DFT results

- a single Sb adatom on Ag(111): r²SCAN+rVV10 shortest distance to an Ag atom at the most stable adsorption site 2.69 angstrom, height above the topmost atom of the clean surface at the most stable adsorption site 2.04 angstrom, Bader charge at the lowest-energy site 0.04 e, Hirshfeld spin moment (absolute value) of the adsorbed atom at its global-minimum adsorption site 0.00 Bohr magnetons, ΔE(hcp − fcc) 0.052 eV